Calculated properties

- Ta<sub>4</sub>N<sub>5</sub> in I4/m, Pt impurity, element-rich limits at μ<sub>i</sub> = μ<sub>i</sub>(pure element) or where a vacancy formation energy reaches zero, other compounds neglected: DFT (r2SCAN) (remark: not checked against measurements) Ta-rich equilibrium activation enthalpy of interstitial diffusion, with its most stable site as the zero of energy 7.15 eV, N-rich equilibrium activation enthalpy of interstitial diffusion, with its most stable site as the zero of energy 5.58 eV
- non-crystalline In-Ga oxide of metal composition In:Ga = 3:1, In atom (bonded to 6 O at 2.12 to 2.52 Å), defect-free, melt-quenched sample 5: r²SCAN with semicore states (remark: such values missed their lab check, which had only other elements; a learned potential made the glass) quadrupole coupling constant C_Q of ¹¹⁵In 305 MHz
- BaO:Ca (rock salt, 2 Ca_Ba in 16 f.u.), one quasi-random cell, stress-free, space group Fmm2, pseudocubic axes a ≤ b ≤ c: DFT-LDA (remark: not checked against measurements; functionals disagree on whether it's polar; the cell is polar, so this may be a frozen ferroelectric's response; includes local shifts around the defects) polarization estimated from nominal ionic charges 10.5 μC/cm²
- 2H-AlN, complex of Al-site Hf and Al-site Si (Hf<sub>Al</sub>–Si<sub>Al</sub>), charge +1, spin 1/2, about C1 symmetry, nucleus: Al with 4 N at 1.87 to 1.95 Å, 3.26 Å from the atom with the most spin: PBEsol on HSE06 geometries (remark: sensitive to the k-mesh) ²⁷Al quadrupolar coupling constant 4.02 MHz, ∫(ρ↑ − ρ↓) dV over the atom's Voronoi cell 0.012 electrons
- ordered Hf<sub>0.5</sub>Zr<sub>0.5</sub>O<sub>2</sub> in Pc, complex of Zr-site La and H at an interstitial site (La<sub>Zr</sub>–H<sub>i</sub>), polar orthorhombic phase, Hf and Zr in alternate (001) planes, charge 0, atom: O with 1 Hf at 2.02 Å, 1 Zr at 2.07 Å and 1 La at 2.21 Å, 2.2 Å from the defect: PBEsol ΔSCF on r²SCAN geometries (remark: such values missed their lab check) O 1s binding energy shift with respect to the corresponding site in the pristine bulk -0.24 eV, O 1s core-level binding energy shift relative to the average over O sites in the perfect crystal -0.46 eV
- MgO in Fm-3m, Hg on Mg's site, charge 0, atom: O with 5 Mg at 1.98 to 2.13 Å and 1 Hg at 2.28 Å, 2.3 Å from the defect: HSE06 ΔSCF on r²SCAN geometries (remark: such values missed their lab check) O 1s core-level binding energy shift from the defect-free crystal -0.24 eV
- diamond (C), substitutional Fe (Fe<sub>C</sub>), charge -1, spin 1/2, about C3v symmetry, nucleus: C with 3 C at 1.49 to 1.52 Å and 1 Fe at 1.75 Å, 1.75 Å from the atom with the most spin, mean of 3 alike: hybrid DFT (HSE06) isotropic HFCC for ¹³C -16.8 MHz, b(¹³C) (where A∥ = a + 2b) 0.84 MHz, ∫(ρ↑ − ρ↓) dV over the atom's Voronoi cell -0.001 electrons, s-orbital spin population in the atom's PAW sphere -0.003 electrons, p-orbital spin population in the atom's PAW sphere -0.013 electrons
- the aqueous cleavage of the Si-H bond of Si(SiH3)2(OH)-H (a cluster model of silicon) by acid hydrolysis with H3O⁺, 3 further explicit waters, etchant at 1 mol/L, direct path with no adduct: LC-ωPBE-D3(BJ)/SMD//B3LYP-D4 (remark: this method missed its lab check; probably too high, as the hydronium must stay beside the bond) effective activation Gibbs energy at 25 °C (maximum rise above the lowest preceding minimum, reactants included) 117.6 kJ mol⁻¹, lg(k/s⁻¹) per bond from Eyring theory at 25 °C and c(etchant) = 1 mol/L -7.8
- CH<sub>3</sub>CH<sub>2</sub>C* → CH<sub>3</sub>CHC* + H*, Al/Cu-terminated η2-CuAl(001), axes b < c < a: harmonic transition-state theory on rev-vdW-DF2 (remark: this method missed its lab check on barriers) log₁₀ of the forward rate constant k<sub>f</sub> (s⁻¹) at 200 °C 2.3, log₁₀ of the forward rate constant k<sub>f</sub> (s⁻¹) at 300 °C 4.2, log₁₀ of the forward rate constant k<sub>f</sub> (s⁻¹) at 400 °C 5.5, 300 °C reverse rate constant per site at unit coverages, log10(k/s⁻¹) 5.8
- cubic Y<sub>2</sub>O<sub>3</sub> in Ia-3, complex of Y-site Ge and O-site N (Ge<sub>Y</sub>–N<sub>O</sub>), charge +3, spin 1/2, on the Y site with 6 O at a mean 2.28 Å, about C1 symmetry, nucleus: O with 1 N at 1.35 Å and 3 Y at 2.42 to 2.69 Å, 1.35 Å from the atom with the most spin: hybrid DFT (HSE06) oxygen-17 hyperfine interaction tensor eigenvalue closest to zero 16.6 MHz, ¹⁷O principal hyperfine coupling constant (middle by magnitude) 19.8 MHz, ¹⁷O principal hyperfine coupling constant (largest in magnitude) -107 MHz, core-polarisation term of the isotropic ¹⁷O HFCC 33.4 MHz
- α-As<sub>2</sub>Se<sub>3</sub>, As-site Cr (Cr<sub>As</sub>), 4e site, 3 × Se at avg. 2.42 Å, all Δμ = 0 vs. the pure elements: r²SCAN+rVV10 with HSE06 band edges (remark: not checked against measurements) defect formation energy with E<sub>F</sub> halfway between the VBM and CBM -0.43 eV, favored charge state for the Fermi level at the gap center 0.00 e
- Ge(110) surface with each topmost Ge atom bonded to one H atom, etch step (*Ge)(*GeH)2Ge• + C2F6(g) → (*Ge)(*GeH)2GeF + CF3(CF2)(g) (the dangling bond taking F from C2F6), cell area 1.36 nm²: transition-state theory on rev-vdW-DF2//r²SCAN+rVV10 (remark: r2SCAN+rVV10 missed its lab check on barriers; semilocal DFT tends to lower or remove radicals' barriers) log10(r/s⁻¹) for barrier crossing per vacant site from the gas at 1 Torr and 25 °C -13.0, log10(r/s⁻¹) for barrier crossing per vacant site from the gas at 1 Torr and 250 °C -6.4, log10(r/s⁻¹) for barrier crossing per vacant site from the gas at 1 Torr and 600 °C -2.7, log10 of the rate constant in s⁻¹ for reaction from the adsorbed state at 25 °C -4.3, log10 of the rate constant in s⁻¹ for reaction from the adsorbed state at 250 °C 3.1
- Eu-substituted polar orthorhombic HfO<sub>2</sub> with Eu on 6.25% of cation sites and 1.56% of the O sites vacant to compensate it, no applied stress, one quasirandom Hf<sub>30</sub>Eu<sub>2</sub>O<sub>63</sub> supercell, single-domain homogeneous reversal, Pbcm-mediated, O crossing from one side of the cation planes to the other: HSE06 on r²SCAN+rVV10 geometries (remark: 4f levels left out) calculated bandgap energy (at the transition state) 4.9 eV
- the reaction HCl* → Cl* + H* on Ru/Si-terminated CsCl-type RuSi(110) precovered with 3.1 Cl per nm², 0.97 nm² cell: RPBE//rev-vdW-DF2 (remark: an adsorbed state may be short-lived; the reactant is unbound in this method, so this means little) activation energy (E<sub>a</sub>) relative to the adsorbed reactant state 0.07 eV
- gaseous SbHMe2, name: hydridodimethylantimony: G0W0@ωB97X-D3(BJ)//ωB97X-D3(BJ) (remark: not checked against measurements) BE of occupied level 2 (levels counted from the highest, degeneracies grouped) 10.8 eV, BE of occupied level 3 (levels counted from the highest, degeneracies grouped) 11.3 eV, BE of occupied level 4 (levels counted from the highest, degeneracies grouped) 14.1 eV, BE of occupied level 5 (levels counted from the highest, degeneracies grouped) 14.6 eV, BE of occupied level 6 (levels counted from the highest, degeneracies grouped) 17.1 eV, BE of occupied level 7 (levels counted from the highest, degeneracies grouped) 22.2 eV
- 4H-SiC(0001) surface with each topmost Si atom terminated by one OH group, band of the rock of CH3 bonded to Si (mixed with the antisymmetric Si-C stretch of CH3 bonded to Si; Si-C stretch of CH3 bonded to Si; the 3rd highest in wavenumber of 3 such; 2 modes per cell) at the reacting site after the step O-H* + SiMe3(NMe2) → O-SiMe3* + HNMe2, 1.0 nm² surface cell: rev-vdW-DF2 (remark: not checked against measurements; an idealized termination; the product may have lower forms) per-cell infrared absorption intensity for light polarized normal to the surface 0.0 km/mol
- bilayer of GaSe-type GaInS2 (S-Ga-In-S from the bottom) on PtSe2 in AbC AccA stacking, site letters run upward, cations lowercase and anions uppercase, layers constrained to equal in-plane lattice constants: HSE06 on r²SCAN+rVV10 geometries (remark: not checked against measurements) energy of the top of the valence band measured from the vacuum level on the upper side, at 0.24 of the distance from Γ to K -6.438 eV, VBM weight on layer 1 from the bottom 73 %, VBM weight on layer 2 from the bottom 27 %, CBM energy vs. the upper vacuum level (at 0.44 of Γ→M) -4.482 eV, share of the CBM partial charge density in layer 1 from the bottom 96 %, share of the CBM partial charge density in layer 2 from the bottom 4 %
- bare (0001)-oriented β-Si<sub>3</sub>N<sub>4</sub> surface, surface Si atom (bonded to 3 N, and to C of the adsorbate; 0.2 Å below the adsorbate-free surface's top heavy atom; one of 2 alike) beside reacted AlMe2(OiPr) (split into Al (on N), 2 × CH3 (on Si) and C3H7O (on Si)), adsorbed at an areal density of 0.67/nm²: r²SCAN+rVV10 (remark: the surface is metastable, as it has a lower form; other products may be lower) shortest Si–N bond 1.72 Å, length of the longest silicon–nitrogen bond 1.79 Å, Si–C bond length to the adsorbate 1.87 Å
- H-saturated diamond(110), reaction Cl(g) + H* → HCl(g) (abstraction by a radical) at a surface C atom, 1.07 nm² supercell: r²SCAN+rVV10 ZPE correction to the reaction energy, separated reactants → separated products -0.17 eV
- non-crystalline Ga-Zn oxide of metal composition Ga:Zn = 5:1, Ga atom (bonded to 4 O at 1.84 to 1.86 Å), defect-free, melt-quenched sample 7: r²SCAN with semicore states (remark: such values missed their lab check; a learned potential made the glass) ⁷¹Ga quadrupole coupling C_Q (eQV_zz/h) -20.1 MHz
- α-AlF3(01-12) at its sixfold site, reaction Al(THF)2* + 3 F* → Al vacancy + AlF3(THF)2(g) at a top Al atom (originally bonded to 6 F), 1.92 nm² cell: ωB97M-V//r²SCAN+rVV10 (remark: not checked against measurements; a state may be metastable) etch product desorption energy 5.05 eV
- Al in Fm-3m, kink in the {100}-microfaceted close-packed step (A step) on the (111) surface, for the aluminum atom having 7 neighbors in a 3.41 Å radius, on the unreconstructed high-index (9 7 13) face with one kink every 7.1 Å and 9.5 Å wide terraces: DFT (PBEsol) displacement u<sub>⊥</sub> from the bulk lattice site (normal to the vicinal plane, positive outwards) -0.06 Å, average bond length change relative to bulk -1.4 %
- antimonselite (Sb<sub>2</sub>Se<sub>3</sub>), Sb-site K (K<sub>Sb</sub>), 4c Wyckoff site, 6 Se neighbors, mean distance 2.95 Å: r²SCAN+rVV10 minimum K–Se interatomic distance in charge state 0 3.06 Å, Δr(K) from the lattice site, q = 0 0.66 Å, minimum K–Se interatomic distance in charge state -2 3.10 Å, Δr(K) from the lattice site, q = -2 0.45 Å
- V2N in P-31m, Rh on N's site, the lowest of the inequivalent sites, rich limits set by the pure elements or spontaneous vacancies, ignoring other compounds: optB86b-vdW on r²SCAN geometries (remark: not checked against measurements) dissolution energy of Rh from bulk Rh (V-rich) 3.01 eV, dissolution energy of Rh from bulk Rh (N-rich) 6.29 eV
- LiF (100), ligand transfer F* + Hhfac → hfac* + HF, which hands hfac to a top Li atom (originally bonded to 5 F), 1.18 nm² supercell: HSE06-D3(BJ)//r²SCAN+rVV10 (remark: not checked against measurements; the product has a lower form) energy of reaction between the separated reactants and the separated products 0.98 eV
- gas-phase abstraction Si(CH3)3(N(CH3)2) + CF3 → Si(CH3)3(N(CH2)(CH3)) + CHF3: PBE0-D3(BJ)//ωB97X-D3(BJ) (remark: the same calculation in ωB97M-V missed its lab check on activation energies) activation enthalpy at 298 K relative to the separated reactants on the doublet surface -4.2 kJ mol⁻¹
- gaseous MoCl5(OSiMe3), name: pentachloro(trimethylsiloxo)molybdenum: binary-encounter-Bethe (BEB) theory on Hartree-Fock orbitals with an ωB97M-V threshold (remark: not checked against measurements) electron-impact TICS at 12 eV 0.709 Å², electron-impact TICS at 15 eV 3.48 Å², electron-impact TICS at 20 eV 10.8 Å², electron-impact TICS at 30 eV 21.2 Å², electron-impact TICS at 50 eV 29.8 Å², electron-impact TICS at 70 eV 31.6 Å²
- ordered GeSe<sub>0.25</sub>S<sub>0.75</sub> in P-1, Se-site P (P<sub>Se</sub>), atomically ordered alloy: DD-RSH-CAM (remark: may be too deep; this method missed its lab check) acceptor level (0/-1) above E<sub>v</sub> 0.22 eV, acceptor level (0/-1) below E<sub>c</sub> 1.35 eV
- c-Si, substitutional Cd (Cd<sub>Si</sub>), net magnetization 2 μB (q = 0), 1 μB (q = -1): DFT (r2SCAN) (remark: the spin is unsure) mass-weighted atomic displacement between the relaxed 0 and -1 charge states 1.29 amu^½ Å, largest atom displacement on changing charge state, 0/-1 0.07 Å
- non-crystalline In-Zn oxide of metal composition In:Zn = 2:1, In atom (bonded to 6 O; 3.47 Å from the defect) at an O vacancy holding one H (charge +1; as H on metal; the missing O was bonded to 3 In and 1 Zn; nearest metals In at 2.3 Å, In at 2.4 Å, In at 2.4 Å, Zn at 2.7 Å and In at 2.9 Å): LAK on r²SCAN geometries (remark: such values missed their lab check, which had only other elements; a learned potential made the glass; the structure isn't a minimum in HSE06; includes a lasting rearrangement of the glass) quadrupole coupling constant C_Q of ¹¹⁵In -192 MHz
- vapor-phase SiH<sub>2</sub>Cl<sub>2</sub> addition to VOCl<sub>3</sub> producing V(SiH<sub>2</sub>ClO)Cl<sub>4</sub>: ωB97X-D3(BJ) entropy of activation at 298 K and 1 bar (singlet pathway, from separated reactants) -173.0 J/(mol K), zero-point energy correction to the activation enthalpy from separated reactants (singlet pathway) 2.6 kJ mol⁻¹
- aqueous cleavage of the Si-O bond of Si(OSi(OH)3)(OH)2-OSi(OH)3 (a cluster model of SiO2) by water (helped by H3PO4), 3 extra explicit H2O, [etchant] = 1 M, associative pathway: ωB97M-V/SMD//B3LYP-D4 (remark: this method missed its lab check) contribution of the gas-phase electronic energy to Δ‡G at T = 25 °C -48.6 kJ mol⁻¹, continuum solvation contribution to the Gibbs energy of activation at 25 °C 47.3 kJ mol⁻¹, ΔZPVE term in ΔG‡ (25 °C) 10.0 kJ mol⁻¹, thermal correction to ΔH‡ at 25 °C (ZPE not included) -9.5 kJ mol⁻¹, entropic component of the activation free energy (−TΔS, 25 °C) 79.7 kJ mol⁻¹